Calculated properties

Formula, Space group, System, Functional, Calculated energy gap [eV]
Hf5S7Se3, Cm, "sheet, 2 layers", PBEsol, 0.77